Q: What does DFT (PBEsol) give for KHf2PbO6 (space group No. 15)?
A: The average volume per atom is 17.4 Å³ per atom.